Calculated properties

silicon (Si), Ag_Si, charge +1, spin 1, about Cs symmetry, nucleus: Si with 3 Si at 2.33 to 2.36 Å and 1 Ag at 2.47 Å, 4.12 Å from the atom with the most spin, mean of 2 alike / r²SCAN on HSE06 geometries (remark: the ground state is unsure) / Voronoi spin population of the atom: 0.258 electrons
monoclinic zirconium oxide (P21/c, #14), (Ta_Zr + Cl_O) complex, charge +1, spin 1/2, on the O site with 3 Zr at a mean 2.09 Å, about C1 symmetry, nucleus: Ta with 6 O at 2.03 to 2.20 Å and 1 Cl at 2.37 Å, part of the defect and with the most spin / r²SCAN on HSE06 geometries / Voronoi spin population of the atom: 0.585 electrons
4H-silicon carbide, (Be_Si + Be_Si) complex, 4H polytype, charge -1, spin 1/2, on the hexagonal site of Si and the hexagonal site of Si, about C1 symmetry, nucleus: Si with 4 C at 1.86 to 1.90 Å, 1.86 Å from the atom with the most spin / DD-PBE0 on HSE06 geometries / Voronoi spin population of the atom: 0.005 electrons
monoclinic hafnium dioxide, (Ti_Hf + C_O) complex, charge -1, spin 1/2, on the O site with 4 Hf at a mean 2.20 Å, about C1 symmetry, nucleus: Hf with 6 O at 2.03 to 2.26 Å and 1 C at 2.34 Å, 2.34 Å from the atom with the most spin / PBEsol on HSE06 geometries (remark: this charge is never the stable one) / Voronoi spin population of the atom: 0.071 electrons
ordered Hf0.5Zr0.5O2 (Pc, #7), Zn_Hf, polar orthorhombic phase, Hf and Zr in alternate (001) planes, charge -1, spin 1/2, about C1 symmetry, nucleus: Hf with 7 O at 2.03 to 2.27 Å, 4.69 Å from the atom with the most spin / PBEsol on HSE06 geometries (remark: this charge is never the stable one) / Voronoi spin population of the atom: 0.001 electrons
zinc-blende Si0.5Ge0.5 (F-43m, #216), (Va_Si + Sn_Ge) complex, an ordered alloy, charge -1, spin 1/2, about Cs symmetry, nucleus: Si with 4 Ge at 2.40 to 2.46 Å, 4.54 Å from the atom with the most spin / PBEsol on HSE06 geometries (remark: sensitive to the k-mesh) / Voronoi spin population of the atom: -0.002 electrons
gallium(III) phosphide (GaP), (H_i + Va_P) complex, charge -1, spin 1/2, about Cs symmetry, nucleus: P with 4 Ga at 2.35 to 2.42 Å, 5.78 Å from the atom with the most spin, mean of 2 alike / DD-PBE0 on HSE06 geometries / Voronoi spin population of the atom: 0.028 electrons
quartz (silicon dioxide) (P3221, #154), (Na_i + Ga_Si) complex, charge +1, spin 1/2, about C1 symmetry, nucleus: Si with 4 O at 1.60 to 1.62 Å, 3.68 Å from the atom with the most spin / DD-PBE0 on HSE06 geometries (remark: HSE06, which gave the structure, may spread the hole too far) / Voronoi spin population of the atom: 0.000 electrons
hexagonal La2O3 (P-3m1), Si on La's site next to interstitial H, charge +1, spin 1/2, about C1 symmetry, nucleus: La with 7 O at 2.40 to 2.85 Å, 3.84 Å from the atom with the most spin / DFT-HSE06 (remark: this charge is never the stable one; probably depends on the cell's size) / Voronoi spin population of the atom: 0.130 electrons / integrated s spin density inside the atomic PAW sphere: 0.002 electrons / p contribution to the site's PAW-sphere spin magnetisation: 0.006 electrons / Nd↑ − Nd↓ in the atom's PAW sphere: 0.048 electrons / f-orbital spin population in the atom's PAW sphere: 0.011 electrons
wurtzite GaN (P63mc), Fe on Ga's site next to Sn on Ga's site, charge 0, spin 2, about Cs symmetry, nucleus: Fe with 4 N at 2.00 to 2.10 Å, part of the defect and with the most spin / PBEsol on HSE06 geometries / Voronoi spin population of the atom: 3.422 electrons
cubic boron nitride, Cr_B, charge -2, spin 5/2, about Td symmetry, nucleus: Cr with 4 N at 1.88 Å, part of the defect and with the most spin / r²SCAN on HSE06 geometries / Voronoi spin population of the atom: 3.509 electrons
anatase (titania), vanadium incorporated on the titanium sublattice, charge +2, spin 1/2, about C1 symmetry, nucleus: V with 6 O at 1.69 to 2.09 Å, part of the defect, 2.09 Å from the atom with the most spin / DFT-HSE06 (remark: a lower, rearranged state exists) / Voronoi spin population of the atom: -0.031 electrons / integrated s spin density inside the atomic PAW sphere: -0.001 electrons / p contribution to the site's PAW-sphere spin magnetisation: -0.004 electrons / Nd↑ − Nd↓ in the atom's PAW sphere: -0.029 electrons